Compound; Space group; experiment; Functional; Mean electron effective mass [m_e]
Ba4Hf3PoO12; R-3; -; r2SCAN; 1.54
Ba2LuBiO6; Fm-3m; -; r2SCAN; 0.35
Zn2Sb3I; C2/c; -; r2SCAN; 0.27
TlSe-type TlInS2; I4/mcm; -; r²SCAN+rVV10; 0.41
ordered Mg₀.₅Zn₀.₅O; Pmc2₁; -; r2SCAN; 0.31
N₂S₃Y₄; C2/m; -; r²SCAN+rVV10; 1.07
ordered Ta₀.₅Nb₀.₅O₂Br; Pm; -; r2SCAN; 0.70
zinc orthostannate; Pbam; Zn2SnO4 (Fd-3m): electron mass = 0.23 m_e; r2SCAN; 0.22
sodium aurate; Cmcm; -; r2SCAN; 0.82
Ba₄O₁₂Ta₂TiZn; P4/mmm; -; r2SCAN; 0.65
silicon sesquioxide; R3̄c; -; r2SCAN; 1.37
BiCl₂I; Pnma; -; r²SCAN+D3; 0.69
Br₂NbS₂; C2/m; -; r2SCAN; 1.41
lead indium tantalate; R3; -; r2SCAN; 0.40
NaCaBi; Pnma; -; r2SCAN; 0.17
I₅KSn₂; I4/mcm; -; r²SCAN+rVV10; 0.31
ordered ScCrSe₁.₅S₁.₅; R3; -; r²SCAN+rVV10; 1.05
CaInSnH; P3m1; -; r²SCAN+rVV10; 0.22
tellurium disulfide; P3̄m1; -; r2SCAN; 0.20
K₂O₃Sn₂; I2₁3; -; r2SCAN; 0.95
I₄Sn₂Te₃; P3̄m1; -; r2SCAN; 0.31
AsKMn₂Se; I4mm; -; r2SCAN; 1.48
Mg₂P₂Sr; P3̄m1; -; r2SCAN; 0.41
AsCsKP₂; Fmmm; -; r2SCAN; 0.83